Within PBEsol, WCo2 in Fd-3m is found to have a total magnetic moment per atom of 0.11 μB per atom.
CsPCl6 in F-43m was studied in HSE06 (remark: doubtful), where its hole eff. mass (directional harmonic avg.) equals 3.472 m_0.
Sn2PN3 in P21 was studied in LDA, where its formation energy per atom equals 0.15 eV/atom.
Within HSE06, Ni3Cu3Sn2 in Pmmm is found to have an atomic volume of 13.3 Å³/atom.
Within PET-OMAD-S (machine-learned potential), CuSiP2 in I-42d is found to have an atomic volume of 17.5 Å³/atom.
Within PBEsol, InMnGaCl6 in P312 (magnetic moments reversed on every other (0001) plane) is found to have an atomic volume of 26.5 Å³/atom.
Within PBEsol, KAuCl4 in P21/c (uniaxial strain ∥ [010]: +0.8%) is found to have an effective mass of electrons of 0.87 m_0.
Within HSE06, Sc2InS in R-3m (+3% uniaxial strain along [1-100], other dimensions held) is found to have an average DOS within approximately ±0.2 eV of the Fermi level of 0.376 states/eV per atom, a mean Fermi velocity ⟨v_F⟩ of 4.793 10⁵ m/s, a strain energy per atom of 7.859 meV/atom and an axial stress under uniaxial loading (tensile positive) of 3.986 GPa.
Within r2SCAN, CaSc2O4 in Pnma (+4.5% [010] uniaxial strain, lateral dimensions fixed) is found to have a hole eff. mass (directional harmonic avg.) of 1.701 m_0 and an axial stress under uniaxial loading (tensile positive) of 13.81 GPa.
Within SevenNet-0 (machine-learned potential), Y3Co7Pd2 in R-3m is found to have a formation energy per atom of -0.28 eV/atom.
Within OFR2, TiCr2VC2 in P63/mmc (remark: doubtful) is found to have a total magnetic moment per atom of 0.01 μB per atom.
Cs2HfF4Br2 in C2/m (under biaxial strain of +3% in the (001) plane, other dimensions fixed) was studied in LDA, where its calculated direct band gap equals 4.630 eV.